DFT results

Compound & Symmetry & Case & Theory & Remark & Result \\
\hline
YAuAl & Pnma & Pt substituting for Au, 1 in 8 & MS0 & - & near-Fermi-level density of states (DOS, window half-width ≈ 0.4 eV) 0.510 states/eV per atom \\
Co$_8$NbTi$_3$ & Cm & Zr$_{Ti}$ defect (next to 12 Co and 4 Ti), site fraction 1/9 & PBEsol & doubtful: it relaxed to a cell whose proportions differ from the given one's by over 8% & near-Fermi-level density of states (DOS, window half-width ≈ 0.4 eV) 1.402 states/eV per atom \\
Sc$_2$PAs & P4/mmm & - & r2SCAN+SOC & - & near-Fermi-level density of states (DOS, window half-width ≈ 0.4 eV) 0.107 states/eV per atom \\
Zn$_4$Mg & C2/m & Al$_{Zn}$ defect (site 1 of 2), site fraction 1/24 & r2SCAN & doubtful & near-Fermi-level density of states (DOS, window half-width ≈ 0.4 eV) 0.285 states/eV per atom \\
AlW$_2$V$_3$ & P4/mmm & Tl$_{Al}$ defect, site fraction 1/4 & r2SCAN+D3(BJ)-ATM+SOC & doubtful: the average over energy may be far from the value at the Fermi level itself, and can even change the other way & near-Fermi-level density of states (DOS, window half-width ≈ 0.4 eV) 0.785 states/eV per atom \\
Sn$_4$ZnRu & I4/mcm & neutral Ru$_{Zn}$ defect, cell size N$_{atoms}$ = 24 & r2SCAN+D3(BJ) & - & near-Fermi-level density of states (DOS, window half-width ≈ 0.4 eV) 0.293 states/eV per atom \\
Zr$_6$N$_2$O & Pnnm & - & HSE06 & - & near-Fermi-level density of states (DOS, window half-width ≈ 0.4 eV) 0.505 states/eV per atom \\
Ta$_3$Sr$_2$NaO$_9$ & P$\bar{3}$m1 & neutral V$_{O}$ defect (5-fold site), cell size N$_{atoms}$ = 30 & HSEsol & - & near-Fermi-level density of states (DOS, window half-width ≈ 0.4 eV) 0.236 states/eV per atom \\
Pd$_6$Ca$_8$Sr & R$\bar{3}$ & neutral Sr$_{i}$ defect, cell size N$_{atoms}$ = 30 & SCAN & - & near-Fermi-level density of states (DOS, window half-width ≈ 0.4 eV) 0.422 states/eV per atom \\
CrTa$_2$Se$_4$Te$_2$ & P3m1 & - & TM & not the ground state; doubtful & near-Fermi-level density of states (DOS, window half-width ≈ 0.4 eV) 0.642 states/eV per atom \\
Sn$_4$RhCo$_5$Sc$_4$ & Pm & - & r2SCAN & - & near-Fermi-level density of states (DOS, window half-width ≈ 0.4 eV) 0.649 states/eV per atom; mixing enthalpy with respect to R3m Sc$_2$Rh$_3$Sn$_2$ and R3m Sc$_2$Co$_3$Sn$_2$ 7.470 meV atom⁻¹ \\
Al$_6$MoNb & C2/m & Ta$_{Nb}$ defect, site fraction 1/4 & HSE06 & - & near-Fermi-level density of states (DOS, window half-width ≈ 0.4 eV) 0.146 states/eV per atom; spin polarization around the Fermi energy 13.23 %; total spin magnetic moment of the cell 2.727 Bohr magnetons; highest spin magnetic moment among all atomic sites 0.594 Bohr magnetons \\